First-principles data

Calculations on Rb₂AcF₅ (rubidium actinium fluoride) [Cmcm, no. 63] with r2SCAN yield a formation energy of -3.67 eV/atom.